Q: What does CCSD(T)//ωB97X-D3(BJ) give for the gas-phase ion-pair formation e⁻ + SnMe(NH2)3 → Sn(NH2)3⁺ + CH3⁻ + e⁻ (remark: not checked against measurements; a structure keeps a stray imaginary mode)?
A: The thermochemical threshold E<sub>th</sub>(0 K) is 9.39 eV.

Task: estimate the r²SCAN+rVV10 result for Hf(MeCp)2Me(OMe) adsorbed on bare α-MoO3(010) (coverage 0.77 per nm², intact) (remark: electrons probably enter the slab's conduction band, so it's sensitive to the cell and method; at best metastable, as a reacted form is lower in r2SCAN+rVV10).
Answer: shortest adsorbate–surface C–O distance 1.38 Å, largest change in Hf-C bond length on adsorption 0.313 Å, largest change in Hf-O bond length on adsorption -0.032 Å and largest change in C-H bond length on adsorption 0.029 Å

Task: estimate the HSE06 ΔSCF on r²SCAN+rVV10 geometries result for a Mo atom (in ClMoO2; bonded to 2 O and Cl, and to Si of the surface) of the adsorbed product of the step Si-H* + MoO2Cl2 → Si-MoO2Cl* + HCl on Si0.5Ge0.5(100)-(2×1), with one H on each dimer atom (coverage 0.82 per nm²) (remark: not checked against measurements; one random arrangement of the alloy; the product may have lower forms; less sure, as electrons probably drifted into a level that the hole pulls down; less sure for a transition metal in a compound).
Answer: Mo 3d5/2 XPS chemical shift vs. Mo bonded to 2 O and 2 Cl in MoO<sub>2</sub>Cl<sub>2</sub> vapor -4.45 eV

Task: estimate the ωB97M-V//PBE0-D3(BJ) result for the gas-phase reaction SiMe3(NMe2) + NH3 → SiMe2(NH2)(NMe2) + CH4 (remark: not checked against measurements; the barrier from the reactants' complex may be much higher).
Answer: ΔH‡ (298 K), one step, relative to separated reactants 207.8 kJ/mol, ΔG‡ (298 K, 1 bar), one step, relative to separated reactants 256 kJ/mol, ΔG‡ (500 K, 1 bar), one step, relative to separated reactants 289 kJ/mol and ΔG‡ (700 K, 1 bar), one step, relative to separated reactants 321 kJ/mol